DFT results

Calculations on an ordered monolayer of the amine C8H19N (R-NH2 → RNH2*, R = octyl) on bare β-Mo2N(001) (5.54 molecules per nm², 1 per cell) with r2SCAN+rVV10 on rev-vdW-DF2 geometries (remark: not checked against measurements; r2SCAN+rVV10's magnetism here may be an artefact; the uncoated surface has a lower, rebuilt form) yield an energy change per molecule on reaction of the gas with the uncoated surface (negative if energy is released) of -1.72 eV.
With BEEF-vdW on rev-vdW-DF2 geometries, we obtain for an ordered monolayer of the phosphonic acid C6H6F9O3P (R-PO(OH)2 → RPO3H* + H*, R = 1H,1H,2H,2H-perfluorohexyl, H* on a surface anion) on bare rutile SnO2(110) (2.33 molecules per nm², 1 per cell) (remark: not checked against measurements; sensitive to the slab's thickness; protons moved, so the layer isn't quite the equation's product) an energy change per molecule on reaction of the gas with the uncoated surface (negative if energy is released) of -3.58 eV.
With optB88-vdW on rev-vdW-DF2 geometries, we obtain for an ordered monolayer of the carboxylic acid C7H6O2 (R-COOH → RCOO* + H*, R = phenyl, H* on a surface anion) on bare hexagonal La2O3(0001) (3.74 molecules per nm², 2 per cell) (remark: not checked against measurements; includes a rearrangement of the surface) an energy change per molecule on reaction of the gas with the uncoated surface (negative if energy is released) of -2.40 eV.
With BEEF-vdW on rev-vdW-DF2 geometries, we obtain for an ordered monolayer of the thiol C10H5F17S (R-SH → RS* + ½ H2, R = 1H,1H,2H,2H-perfluorodecyl) on clean Al(111) single-crystal surface (molecular coverage 2.42 nm⁻², 1 per periodic cell) (remark: not checked against measurements; a thicker slab binds a little more weakly) an energy change per molecule on reaction of the gas with the uncoated surface (negative if energy is released) of -1.84 eV.
Calculations on an ordered monolayer of the alcohol C8H18O (R-OH → RO* + ½ H2, R = octyl) on clean Au(111) single-crystal surface (molecular coverage 3.92 nm⁻², 2 per periodic cell) with BEEF-vdW on rev-vdW-DF2 geometries (remark: not checked against measurements; without the herringbone reconstruction) yield an energy change per molecule on reaction of the gas with the uncoated surface (negative if energy is released) of 0.78 eV and a substrate work function before coating of 5.39 eV.
With rev-vdW-DF2, we obtain for an ordered monolayer of the alcohol C18H38O (R-OH → RO* + H*, R = octadecyl, H* on a surface anion) on bare rutile TiO2(110) (molecular coverage 3.49 nm⁻², 2 per periodic cell) (remark: not checked against measurements; sensitive to the slab's thickness; protons moved, so the layer isn't quite the equation's product) an energy change per molecule on reaction of the gas with the uncoated surface (negative if energy is released) of -2.65 eV and an area-normalized reaction energy with respect to the uncoated substrate and the vapor (negative values favorable) of -9.3 eV/nm².
With r2SCAN+rVV10 on rev-vdW-DF2 geometries, we obtain for an ordered monolayer of the carboxylic acid C13H10O2 (R-COOH → RCOO* + H*, R = biphenyl-4-yl, H* on a surface anion) on unpassivated (10-10) face of wurtzite ZnO (molecular coverage 2.98 nm⁻², 1 per periodic cell) (remark: not checked against measurements) an energy change per molecule on reaction of the gas with the uncoated surface (negative if energy is released) of -3.24 eV.
Calculations on an ordered monolayer of the alcohol C10H5F17O (R-OH → RO* + H*, R = 1H,1H,2H,2H-perfluorodecyl, H* on a surface anion) on bare tetragonal SrTiO3(001), SrO-ended (molecular coverage 1.65 nm⁻², 1 per periodic cell) with rev-vdW-DF2 (remark: not checked against measurements) yield an energy change per molecule on reaction of the gas with the uncoated surface (negative if energy is released) of -2.25 eV and an area-normalized reaction energy with respect to the uncoated substrate and the vapor (negative values favorable) of -3.7 eV/nm².
Calculations on an ordered monolayer of the aminosilane C6H17NSi (O-H* + R-SiMe2(NMe2) → O-SiMe2R* + HNMe2, R = ethyl) on OH-terminated 4H-SiC(0001), one OH per outermost Si atom (molecular coverage 2.04 nm⁻², 1 per periodic cell) with optB88-vdW on rev-vdW-DF2 geometries (remark: not checked against measurements; on the hexagonally stacked one of this polytype's two terraces) yield an energy change per molecule on reaction of the gas with the uncoated surface (negative if energy is released) of -0.67 eV.
With BEEF-vdW on rev-vdW-DF2 geometries, we obtain for an ordered monolayer of the thiol C6H6S (R-SH → RS* + H*, R = phenyl, H* on a surface anion) on bare β-Ga2O3(010) (4.37 molecules per nm², 3 per cell) (remark: not checked against measurements; the uncoated surface has a lower, rebuilt form) an energy change per molecule on reaction of the gas with the uncoated surface (negative if energy is released) of -1.66 eV.
With optB88-vdW on rev-vdW-DF2 geometries, we obtain for an ordered monolayer of the thiol C6H6S (R-SH → RS* + ½ H2, R = phenyl) on clean Ni(111) single-crystal surface (molecular coverage 4.81 nm⁻², 2 per periodic cell) (remark: not checked against measurements) an energy change per molecule on reaction of the gas with the uncoated surface (negative if energy is released) of -1.96 eV.
Calculations on an ordered monolayer of the amine C6H7N (R-NH2 → RNH2*, R = phenyl) on bare Rh(111) (3.22 molecules per nm², 1 per cell) with optB88-vdW on rev-vdW-DF2 geometries (remark: not checked against measurements) yield an energy change per molecule on reaction of the gas with the uncoated surface (negative if energy is released) of -1.44 eV.
With optB88-vdW on rev-vdW-DF2 geometries, we obtain for an ordered monolayer of the phosphonic acid C11H26NO3P (R-PO(OH)2 → RPO3H* + ½ H2, R = 11-aminoundecyl) on bare Mo(110) (3.58 molecules per nm², 1 per cell) (remark: not checked against measurements) an energy change per molecule on reaction of the gas with the uncoated surface (negative if energy is released) of -4.12 eV.
With rev-vdW-DF2, we obtain for an ordered monolayer of the alcohol C12H26O (R-OH → RO* + H*, R = dodecyl, H* on a surface anion) on bare rutile GeO2(110) (molecular coverage 3.74 nm⁻², 2 per periodic cell) (remark: not checked against measurements; sensitive to the slab's thickness; protons moved, so the layer isn't quite the equation's product) an energy change per molecule on reaction of the gas with the uncoated surface (negative if energy is released) of -2.38 eV and an area-normalized reaction energy with respect to the uncoated substrate and the vapor (negative values favorable) of -8.9 eV/nm².
Calculations on an ordered monolayer of the silanetriol C12H28O3Si (O-H* + R-Si(OH)3 → O-Si(OH)2R* + H2O, R = dodecyl) on Si(111), with one OH on each top Si atom (molecular coverage 3.91 nm⁻², 2 per periodic cell) with BEEF-vdW on rev-vdW-DF2 geometries (remark: not checked against measurements; the silanes aren't cross-linked) yield an energy change per molecule on reaction of the gas with the uncoated surface (negative if energy is released) of -1.09 eV.
With r2SCAN+rVV10 on rev-vdW-DF2 geometries, we obtain for an ordered monolayer of the thiol C8H18S (R-SH → RS* + ½ H2, R = octyl) on bare WC(0001), ending in W (molecular coverage 4.55 nm⁻², 1 per periodic cell) (remark: not checked against measurements) an energy change per molecule on reaction of the gas with the uncoated surface (negative if energy is released) of -3.23 eV and a substrate work function before coating of 5.15 eV.
Calculations on an ordered monolayer of the phosphonic acid C18H39O3P (R-PO(OH)2 → RPO3H* + ½ H2, R = octadecyl) on clean Pd(111) single-crystal surface (molecular coverage 5.09 nm⁻², 1 per periodic cell) with optB88-vdW on rev-vdW-DF2 geometries (remark: not checked against measurements; r2SCAN+rVV10's magnetism here may be an artefact) yield an energy change per molecule on reaction of the gas with the uncoated surface (negative if energy is released) of -2.96 eV.
With optB88-vdW on rev-vdW-DF2 geometries, we obtain for an ordered monolayer of the alkyne C10H18 (R-C≡CH → RCC* + ½ H2, R = octyl) on clean RuAl(110) (molecular coverage 3.19 nm⁻², 2 per periodic cell) (remark: not checked against measurements; r2SCAN+rVV10's magnetism here may be an artefact) an energy change per molecule on reaction of the gas with the uncoated surface (negative if energy is released) of -2.77 eV.
With rev-vdW-DF2, we obtain for an ordered monolayer of the thiol C7H8S (R-SH → RS* + ½ H2, R = benzyl) on bare Ag(111) (3.97 molecules per nm², 2 per cell) (remark: not checked against measurements; without the metal adatoms that real thiolates bind) an energy change per molecule on reaction of the gas with the uncoated surface (negative if energy is released) of -1.08 eV and an area-normalized reaction energy with respect to the uncoated substrate and the vapor (negative values favorable) of -4.3 eV/nm².
With BEEF-vdW on rev-vdW-DF2 geometries, we obtain for an ordered monolayer of the sulfonic acid C18H38O3S (R-SO3H → RSO3* + H*, R = octadecyl, H* on a surface anion) on bare monoclinic ZrO2(001) substrate (molecular coverage 3.73 nm⁻², 1 per periodic cell) (remark: not checked against measurements; the surface may rebuild to a lower form) an energy change per molecule on reaction of the gas with the uncoated surface (negative if energy is released) of -3.22 eV.
With r2SCAN+rVV10 on rev-vdW-DF2 geometries, we obtain for an ordered monolayer of the alcohol C10H5F17O (R-OH → RO* + ½ H2, R = 1H,1H,2H,2H-perfluorodecyl) on clean Cu(111) single-crystal surface (molecular coverage 3.64 nm⁻², 2 per periodic cell) (remark: not checked against measurements) an energy change per molecule on reaction of the gas with the uncoated surface (negative if energy is released) of -1.25 eV and a substrate work function before coating of 4.93 eV.
Calculations on an ordered monolayer of the thiol C12H23F3S (R-SH → RS* + ½ H2, R = 12,12,12-trifluorododecyl) on clean Ta(110) single-crystal surface (molecular coverage 3.26 nm⁻², 1 per periodic cell) with optB88-vdW on rev-vdW-DF2 geometries (remark: not checked against measurements) yield an energy change per molecule on reaction of the gas with the uncoated surface (negative if energy is released) of -4.27 eV.
Calculations on an ordered monolayer of the carboxylic acid C7H6O2 (R-COOH → RCOO* + ½ H2, R = phenyl) on clean Re(0001) single-crystal surface (molecular coverage 4.36 nm⁻², 2 per periodic cell) with BEEF-vdW on rev-vdW-DF2 geometries (remark: not checked against measurements; a ring has leant over, and binds through its carbons) yield an energy change per molecule on reaction of the gas with the uncoated surface (negative if energy is released) of -0.91 eV.
Calculations on an ordered monolayer of the thiol C12H10S (R-SH → RS* + ½ H2, R = biphenyl-4-yl) on clean NiAl(110) (molecular coverage 4.33 nm⁻², 2 per periodic cell) with r2SCAN+rVV10 on rev-vdW-DF2 geometries (remark: not checked against measurements) yield an energy change per molecule on reaction of the gas with the uncoated surface (negative if energy is released) of -2.00 eV and a substrate work function before coating of 4.86 eV.
Calculations on an ordered monolayer of the phosphonic acid C12H24F3O3P (R-PO(OH)2 → RPO3H* + H*, R = 12,12,12-trifluorododecyl, H* on a surface anion) on clean GaN(10-10) (molecular coverage 4.06 nm⁻², 2 per periodic cell) with BEEF-vdW on rev-vdW-DF2 geometries (remark: not checked against measurements; protons moved, so the layer isn't quite the equation's product) yield an energy change per molecule on reaction of the gas with the uncoated surface (negative if energy is released) of -4.71 eV.
Calculations on an ordered monolayer of the silanetriol C11H24O3Si (O-H* + R-Si(OH)3 → O-Si(OH)2R* + H2O, R = undec-10-enyl) on β-Si3N4(0001) with OH at 6.0 × 10¹⁴ cm⁻² and NH at 6.0 × 10¹⁴ cm⁻² (molecular coverage 2 nm⁻², 1 per periodic cell) with BEEF-vdW on rev-vdW-DF2 geometries (remark: not checked against measurements; the silanes aren't cross-linked; the uncoated surface has a lower, rebuilt form) yield an energy change per molecule on reaction of the gas with the uncoated surface (negative if energy is released) of -1.28 eV.
With rev-vdW-DF2, we obtain for an ordered monolayer of the phosphonic acid C6H6F9O3P (R-PO(OH)2 → RPO3H* + ½ H2, R = 1H,1H,2H,2H-perfluorohexyl) on bare Pt(111) (2.5 molecules per nm², 1 per cell) (remark: not checked against measurements) an energy change per molecule on reaction of the gas with the uncoated surface (negative if energy is released) of -1.20 eV, an area-normalized reaction energy with respect to the uncoated substrate and the vapor (negative values favorable) of -3.0 eV/nm² and a substrate work function before coating of 5.97 eV.
Calculations on an ordered monolayer of the phosphonic acid C11H23O3P (R-PO(OH)2 → RPO3H* + ½ H2, R = undec-10-enyl) on clean W(110) single-crystal surface (molecular coverage 4.04 nm⁻², 2 per periodic cell) with r2SCAN+rVV10 on rev-vdW-DF2 geometries (remark: not checked against measurements) yield an energy change per molecule on reaction of the gas with the uncoated surface (negative if energy is released) of -3.76 eV and a substrate work function before coating of 5.02 eV.
With r2SCAN+rVV10 on rev-vdW-DF2 geometries, we obtain for an ordered monolayer of the amine C10H6F17N (R-NH2 → RNH2*, R = 1H,1H,2H,2H-perfluorodecyl) on clean Ti(0001) single-crystal surface (molecular coverage 2.25 nm⁻², 1 per periodic cell) (remark: not checked against measurements; r2SCAN+rVV10's magnetism here may be an artefact; without spin, though the layer may be magnetic) an energy change per molecule on reaction of the gas with the uncoated surface (negative if energy is released) of -2.10 eV.
With rev-vdW-DF2, we obtain for an ordered monolayer of the amine C12H27N (R-NH2 → RNH2*, R = dodecyl) on bare MgO(100) (3.79 molecules per nm², 1 per cell) (remark: not checked against measurements) an energy change per molecule on reaction of the gas with the uncoated surface (negative if energy is released) of -1.56 eV and an area-normalized reaction energy with respect to the uncoated substrate and the vapor (negative values favorable) of -5.9 eV/nm².
With rev-vdW-DF2, we obtain for an ordered monolayer of the carboxylic acid C19H38O2 (R-COOH → RCOO* + H*, R = octadecyl, H* on a surface anion) on clean RuO2(110) (molecular coverage 5.1 nm⁻², 2 per periodic cell) (remark: not checked against measurements; r2SCAN+rVV10's magnetism here may be an artefact; not every molecule is bonded to the surface; protons moved, so the layer isn't quite the equation's product; without spin, though the layer may be magnetic) an energy change per molecule on reaction of the gas with the uncoated surface (negative if energy is released) of -3.12 eV and an area-normalized reaction energy with respect to the uncoated substrate and the vapor (negative values favorable) of -15.9 eV/nm².